PBE0-D3(BJ)/SMD//B3LYP-D4 predicts that the aqueous cleavage of the Ge-Ge bond of Ge(GeH3)(OH)2-GeH3 (a cluster model of germanium) by OH⁻ (no further explicit waters, etchant at 1 mol/L, associative path) (remark: this method missed its lab check; with so few waters the barrier may be far off; ωB97M-V's barriers for Ge and SiGe are far above those from measured etch rates) has a Gibbs energy barrier at 25 °C (largest rise from the reactants or any minimum reached first) of 52.0 kJ/mol and a log10 of the Eyring rate per bond in s⁻¹ (25 °C, 1 mol/L of etchant) of 3.7. rev-vdW-DF2 gives the reaction NiCp(NO)* → Ni(NO)* + (Cp)* on Ni-terminated δ-Ni2Si(100) (axes b < a < c) precovered with 2.9 N(CH3)2 per nm² (1.05 nm² cell) (remark: this method missed its lab check on clean surfaces' barriers; the layer rearranges into a higher form than its reference, and a lower one may exist; an adsorbate's ring lies on the surface, and has nearly left its metal; the barrier may be too high, as the path starts above the reactants' lowest state; a lower path, on which other bonds change too, may exist) an activation barrier from the adsorbed reactant of 1.41 eV. ωB97M-V/SMD//B3LYP-D4 gives aqueous Zr-O scission with HF as the etching species (ZrF₃-OZr(OH)₃ cluster for ZrO₂) (explicit solvation by 3 further H2O, 1 mol dm⁻³ etchant, mechanism in which the metal first coordinates the new ligand) (remark: this method missed its lab check; the metal has fewer neighbors than in many solids, so may react far more easily than its film; the metal may hold too few waters; ωB97M-V's barriers on metals are below measured ones; forms with a further bridge, which can be much lower, were left out) a gas-phase electronic part of the Gibbs energy barrier at 25 °C of 40.3 kJ/mol, a continuum solvation part of the Gibbs energy barrier at 25 °C of 31.5 kJ/mol, a zero-point part of the Gibbs energy barrier at 25 °C of -7.8 kJ/mol, a thermal enthalpy part of the Gibbs energy barrier at 25 °C of -5.8 kJ/mol and an entropic (-TΔS) part of the Gibbs energy barrier at 25 °C of 9.3 kJ/mol. DFT (PBEsol) gives Ag in Fm-3m (in tension along [100], other stresses relaxed) (remark: not checked against measurements; in r2SCAN an instability sets in before the peak) an engineering tensile strain at the peak stress of 35 %. r²SCAN on HSE06 geometries gives F on O's site next to N on O's site in ZrSiO4 in I41/amd (charge -1, spin 1/2, about Cs symmetry, nucleus: F with 1 Si at 1.67 Å and 2 Zr at 2.26 to 2.57 Å, part of the defect, 2.26 Å from the atom with the most spin) (remark: this charge is never the stable one) a net spin on the atom (in its Voronoi cell) of 0.035 electrons. harmonic transition-state theory on optB88-vdW//rev-vdW-DF2 gives the reaction ZrF₄(a) + H(a) → ZrF₃(a) + HF(a) on Al-terminated (110) D0₂₃-ZrAl₃ (remark: the same calculation in rev-vdW-DF2 missed its lab check on barriers; a lower minimum lies just before the saddle) a log10 of the forward rate constant in s⁻¹ (200 °C, per site at unit coverages) of -19.5, a log10 of the forward rate constant in s⁻¹ (300 °C, per site at unit coverages) of -13.6 and a log10 of the forward rate constant in s⁻¹ (400 °C, per site at unit coverages) of -9.4. DFT (r2SCAN) predicts that interstitial Ga in amorphous W₆₄B₂₀N₁₆ (optimized from starting points in the largest free-volume pockets, avg. over sites) (remark: a learned potential made the glass) has a Bader charge of Ga (at the easiest hop's saddle) of 0.22 e, a Bader volume of Ga (at the easiest hop's saddle) of 13.2 Å³, a magnetic moment of Ga (at the easiest hop's saddle) of 0 μB and a distance from Ga to its nearest atom (at the easiest hop's saddle) of 2.15 Å. rev-vdW-DF2 predicts that IrF₆* dissociation to IrF₅* + F* on F/Ir(211) with an initial coverage of 11.0 F atoms/nm² (surface cell area 1.09 nm²) (remark: this method missed its lab check on clean surfaces' barriers; the layer rearranges into a higher form than its reference, and a lower one may exist; the barrier may be too high, as the path starts above the reactants' lowest state; a lower path, on which other bonds change too, may exist) has an activation barrier from the adsorbed reactant of 0.91 eV.